Simulation summary

SiCH₃ on the Co/Si-terminated (100) surface of CoSi was studied in rev-vdW-DF2, where its shortest bond from adsorbate Si to surface Co equals 2.22 Å, its shortest bond from adsorbate Si to surface Si equals 2.37 Å, its C-H bond length within the adsorbate equals 1.10 Å and its C-Si bond length within the adsorbate equals 1.88 Å.

Within rev-vdW-DF2, SiCl$_3$ on Co/Si-terminated CoSi$_2$(110) is found to have a shortest bond from adsorbate Si to surface Co of 2.22 Å and a longest Cl-Si bond length within the adsorbate of 2.15 Å.